V2TaTiC4 [C2/m]
functional: PET-OMat-S (machine-learned potential)
min. optical phonon freq. at Γ (imag. as negative): 145.7 1/cm

Hf4Zr3Mn [Pmm2]
functional: DFT (PBE)
DOS within ~0.2 eV of EF: 0.993 states/eV per atom
spin polarization P close to the Fermi level: 9.64 %
maximum local spin moment: 3.273 μ_B

trigonal In6N5P [P3m1]
functional: PET-MAD-S 1.6 (machine-learned potential)
atomic volume: 17.0 Å³ per atom

trigonal In3PAs2 [P3m1]
functional: PET-MAD-S 1.6+D3(BJ) (machine-learned potential)
atomic volume: 27.1 Å³ per atom